Compound	System	Functional	Remark	Result
m-HfO₂ (-101) slab in vacuum (P21/c, 8 cation layers)	HF coverage of 1 per 35 Å² on each side	r2SCAN+rVV10	not checked against measurements; sensitive to the arrangement of H; the k-mesh can miss a band edge	bulk-referenced electron affinity (average of the two surfaces) 3.12 eV
m-ZrO₂ (-101) slab in vacuum (P21/c, 8 cation layers)	exchange of one O for 2 F on both faces, 2 per face per 35 Å² cell	r2SCAN+rVV10	not checked against measurements; the k-mesh can miss a band edge	bulk-referenced electron affinity (average of the two surfaces) 4.41 eV
vacuum-separated Hf₀.₅Zr₀.₅O₂ (101) slab containing 8 cation planes and constructed from the non-centrosymmetric orthorhombic structure (space group Pca2_1)	polar c axis, layer-by-layer Hf/Zr ordering, 1 adsorbed H₂O per face per 37 Å² surface unit cell	r2SCAN+rVV10	not checked against measurements; it may have no barrier to the lower form; sensitive to the arrangement of H; only metastable; the k-mesh can miss a band edge	EA (bulk band edge, positive polar face) 1.48 eV; depth of the bulk conduction band minimum below the vacuum level of the negative polar face 3.38 eV